{"formula": "BiSb2ScSn2Te8", "case": "freestanding sheet", "xc": "HSE", "remark": "doubtful: it includes the strain energy of another functional's geometry", "mixing energy relative to isostructural SnBiSbTe4 and SnScSbTe4 sheets [meV/atom]": 2.215}